According to rev-vdW-DF2//r2SCAN+rVV10, the reaction benzaldehyde → C7H6O(CH3)* (in which the surface's Si-C bond parts, with what it took from the surface in brackets) on methylated amorphous SiO2 (a model of SiOCH), with 2.8 Si-CH3 and 1.4 OH per nm² (1.45 nm² cell) (remark: not checked against measurements; one patch of a glass that a learned potential made; the slab may have a lower form) has a reaction energy from the separated reactants to the adsorbed products of -1.51 eV.

According to DD-PBE0 on HSE06 geometries, a zinc vacancy in InGaZnO4 (space group P2/m) (Ga and Zn ordered in rows, charge -1, spin 1/2, about Cs symmetry, nucleus: In with 6 O at 2.13 to 2.21 Å, 2.2 Å from the atom with the most spin) (remark: this charge is never the stable one; the isotropic part lacks core polarization) has a Fermi contact hyperfine parameter a of ¹¹⁵In of -135 MHz and a ¹¹⁵In anisotropic HF coupling A_aniso (A∥ = A_iso + 2A_aniso) of -0.73 MHz.